Simulation summary

DFT-PBEsol run on orthorhombic In2Ga2Se3S (Fmm2) finished: volume = 24.0 Å³ per atom